| crystal | space group | case | theory | remark | result | experiment |
|---|---|---|---|---|---|---|
| RuPtPd4Si6 (ruthenium platinum palladium silicide) | No. 121 | - | PBEsol | - | density of states within about 0.4 eV of the Fermi level 0.579 states/eV per atom | - |
| Si3C2Ge | No. 156 | pressurized to 0.5 GPa | rev-vdW-DF2 | - | density of states within about 0.4 eV of the Fermi level 0.242 states/eV per atom | - |
| HfZr5N6 | C2/m | +1% biaxial strain in the (100) plane | PBEsol | - | density of states within about 0.4 eV of the Fermi level 0.309 states/eV per atom; energy relative to the unstrained cell 4.146 meV/atom; mean in-plane stress, positive in tension 5.345 GPa | - |
| Cu2Sb-type Mn2Sb | - | - | PBEsol | - | density of states within about 0.4 eV of the Fermi level 0.901 states/eV per atom; largest spin moment on one atom 3.240 μB | ordered moment = 2.13 μB (Cu2Sb type, for Mn, site M(I)) |
| FePtB (iron platinum boride) | No. 8 | - | PBEsol | - | density of states within about 0.4 eV of the Fermi level 0.693 states/eV per atom; spin polarisation near the Fermi level -38.55 %; largest spin moment on one atom 2.374 μB | - |
| PdMn | P4/mmm | - | PBE | doubtful: the run may have ended in a false, metastable or unconverged electronic or spin state | density of states within about 0.4 eV of the Fermi level 0.462 states/eV per atom; largest spin moment on one atom 4.212 μB | PdMn (CuAuI type, P4/mmm): ordered moment = 4.4 μB (for Mn, 298 K, neutron diffraction) |
| Ti6AlSiC4 | P-6m2 | +1% biaxial strain in the (0001) plane | PBE | doubtful: the average over energy may be far from the value at the Fermi level itself, and can even change the other way | density of states within about 0.4 eV of the Fermi level 0.316 states/eV per atom | - |
| TaNb7N8 (tantalum niobium nitride) | No. 42 | - | PBEsol | - | density of states within about 0.4 eV of the Fermi level 0.122 states/eV per atom | - |
| Sb2Sr2ZnFe2O8 | I4/mmm | - | r2SCAN+rVV10 | doubtful: the average over energy may be far from the value at the Fermi level itself, and can even change the other way | density of states within about 0.4 eV of the Fermi level 0.195 states/eV per atom; spin polarisation near the Fermi level -19.94 % | - |
| Li2SrTa2Se7 (lithium strontium tantalum selenide) | No. 139 | - | PBEsol | - | density of states within about 0.4 eV of the Fermi level 0.280 states/eV per atom | - |
| Al2NAs | No. 6 | - | r2SCAN | - | density of states within about 0.4 eV of the Fermi level 0.060 states/eV per atom | - |
| intermetallic VAl5 | No. 167 | -1% (0001) biaxial strain | PBEsol | - | density of states within about 0.4 eV of the Fermi level 0.397 states/eV per atom | - |